First-principles data

formula & space group & system & method & remark & result \\
\hline
MnSTe & P$\bar{6}$m2 & in the ReSTe lattice & DFT-r2SCAN & - & N(E) within ~0.2 eV of E$_{F}$ 0.403 states/eV per atom; spin polarization near the Fermi level 58.16 %; highest spin moment of any atom 3.406 μB \\
MgAl & P-6m2 & - & DFT-PBE & doubtful: the k-mesh, or the interpolation on it, may be too coarse & N(E) within ~0.2 eV of E$_{F}$ 0.465 states/eV per atom; ⟨v$_{F}$⟩ 11.23 10⁵ m/s \\
MoAs (molybdenum monoarsenide) & P6$_{3}$/mmc & - & LAK & - & N(E) within ~0.2 eV of E$_{F}$ 0.416 states/eV per atom; ⟨v$_{F}$⟩ 6.008 10⁵ m/s \\
EuAl$_{2}$Si$_{2}$ & P$\bar{3}$m1 & +0.5% uniaxial deformation along [0001] & DFT-PBE & doubtful & N(E) within ~0.2 eV of E$_{F}$ 0.627 states/eV per atom; spin polarization near the Fermi level 77.03 % \\
Au$_{2}$NiSn & Fm$\bar{3}$m & - & rSCAN & - & N(E) within ~0.2 eV of E$_{F}$ 0.541 states/eV per atom; ⟨v$_{F}$⟩ 6.491 10⁵ m/s \\
TaW3 & Pm-3n & +1% biaxial strain in the (110) plane & DFT-PBEsol & - & N(E) within ~0.2 eV of E$_{F}$ 0.668 states/eV per atom; energy relative to the unstrained structure 3.997 meV/atom; half-trace of the in-plane stress tensor (compression negative) 3.977 GPa \\
cubic zirconium nitride & - & -0.75% uniaxial deformation along [001] & revPBE & - & N(E) within ~0.2 eV of E$_{F}$ 0.340 states/eV per atom; ⟨v$_{F}$⟩ 9.980 10⁵ m/s; energy relative to the unstrained structure 1.048 meV/atom; uniaxial stress (tension positive) -3.684 GPa \\
LaPd$_{2}$Si$_{2}$ & I4/mmm & - & DFT-r2SCAN & - & N(E) within ~0.2 eV of E$_{F}$ 0.475 states/eV per atom \\
Ag$_{3}$Pt & Pm$\bar{3}$m & - & PW91 & - & N(E) within ~0.2 eV of E$_{F}$ 0.281 states/eV per atom; ⟨v$_{F}$⟩ 8.600 10⁵ m/s \\
Cu3Au-type PdCu$_{3}$ & - & - & PBE+D2 & - & N(E) within ~0.2 eV of E$_{F}$ 0.378 states/eV per atom; ⟨v$_{F}$⟩ 6.976 10⁵ m/s \\
SnC$_{3}$ & Imm2 & - & DFT-PBEsol & - & N(E) within ~0.2 eV of E$_{F}$ 0.227 states/eV per atom \\
HfN (hafnium nitride) & P6$_{3}$/mmc & initial symmetry P63/mmc & RPBE & - & N(E) within ~0.2 eV of E$_{F}$ 0.261 states/eV per atom; ⟨v$_{F}$⟩ 5.000 10⁵ m/s \\
Cu$_{2}$ZnSiO$_{4}$ & P$\bar{3}$m1 & - & DFT-PBEsol & - & N(E) within ~0.2 eV of E$_{F}$ 0.321 states/eV per atom; spin polarization near the Fermi level -18.86 %; highest spin moment of any atom 0.081 μB \\
ReZn & Pm$\bar{3}$m & - & DFT-PBE & - & N(E) within ~0.2 eV of E$_{F}$ 0.864 states/eV per atom; ⟨v$_{F}$⟩ 5.565 10⁵ m/s \\
Sc$_{2}$TaSbN$_{4}$ & P$\bar{6}$m2 & - & MS2 & - & N(E) within ~0.2 eV of E$_{F}$ 0.218 states/eV per atom \\
L12 ScAl3 & Pm-3m & on the lattice of ScGa3 & DFT-PBE & - & N(E) within ~0.2 eV of E$_{F}$ 0.334 states/eV per atom; direction-averaged ω$_{p}$ 5.670 eV; directionally averaged resistivity–mean free path product 13.36 10⁻¹⁶ Ω m² \\